At the HSE06 level, Sr2Y3ScO8 in Pmn21 shows a calculated band-gap energy of 5.2 eV.